Calculated properties

Task: estimate the TM result for a two-dimensional (2D) nanosheet of SbAsO3 (space group No. 14) (3L).
Answer: ionization energy 5.88 eV